DFT results

| crystal | symmetry | case | functional | remark | result |
|---|---|---|---|---|---|
| La2TiN2Se2 | I4/mmm, No. 139 | - | r²SCAN | - | formation energy per atom -2.06 eV/atom |
| CuGaSi2O6 | R3, No. 146 | under biaxial strain of +1% in the (0001) plane | LDA | - | me* 0.38 m₀ |
| BaCaBi | P4/nmm, No. 129 | same cell size and shape as BaCaSb | PET-MAD-S 1.6 (machine-learned potential) | - | bulk modulus B 32 GPa |
| Ag2MgSiO4 | I-4 | - | GGA-PBEsol | - | median photon energy of the optical transitions 7.264 eV |
| Mn2GeSe4 | I-42m, No. 121 | ε = -2.4% along [001], all other strain components zero | GGA-PBEsol | - | me* 0.80 m₀ |
| Ir3CuAl4 | P4/mmm, No. 123 | - | GGA-PBEsol | - | average volume per atom 13.2 Å³/atom |
| WCu2Al | P4/mmm, No. 123 | - | AM05 | - | density of electronic states g(E) within roughly 0.2 eV on either side of the Fermi level 0.250 states/eV per atom; Fermi-surface average of vF 6.854 10⁵ m/s |
| MnAuF6 | R-3, No. 148 | - | MACE-MPA-0 (machine-learned potential) | doubtful: it relaxed to a cell whose proportions differ from the given one's by over 8% | minimum optical phonon frequency ω_min at the Γ point (imaginary modes negative) -258.4 cm^-1 |
| Ti3Mo2C2N3 | R3m, No. 160 | at 5 GPa | CHGNet 0.3.0 (machine-learned potential) | - | average volume per atom 9.9 Å³/atom |
| TlPbBr3 | R-3c, No. 167 | - | GGA-PBEsol | - | formation energy per atom -0.94 eV/atom |
| C20H12N4NiS8 | P-1, No. 2 | at 2 GPa | rVV10 | - | density of electronic states g(E) within roughly 0.4 eV on either side of the Fermi level 0.102 states/eV per atom; spin polarization ratio near the Fermi energy -4.31 %; maximum local spin moment 0.208 Bohr magnetons |
| SnPt2SSe5 | P3m1 | - | rev-vdW-DF2 | - | average volume per atom 22.0 Å³/atom |